Task: estimate the DFT-r2SCAN result for U2SeS [R-3m].
Answer: mean atomic volume 23.7 Å3/atom

Q: What does DFT-r2SCAN give for ISbSr2 [#194]?
A: The mean atomic volume is 40.6 Å3/atom.